Calculated properties

PBEsol predicts that the (010) surface of NbW2Mo in Cmm2 (4.5 Å film) has a surface energy γ of 3.10 J/m2. PBE predicts that the (101) facet of LaRu2P2 in I4/mmm, #139 (3.8 Å film) has a surface energy γ of 1.50 J/m2. PBE gives the (100) facet of BAlN2 in Pmn2_1, #31 (7.1 Å film) (remark: doubtful: it includes the strain energy of another functional's geometry) a surface energy γ of 0.85 J/m2. PBEsol predicts that the (100) facet of GeTiO4 in Cmmm, #65 (16.2 Å film) (remark: doubtful: it includes the strain energy of another functional's geometry) has a surface energy γ of 0.69 J/m2.